Computed values

## Ni8V in I4/mmm, (101) slab, film thickness 9.4 Å
r2SCAN results
remark: doubtful
density of states within about 0.2 eV of the Fermi level: 1.057 states/eV per atom
spin polarisation near the Fermi level: -53.03 %
largest spin moment on one atom: 1.020 μB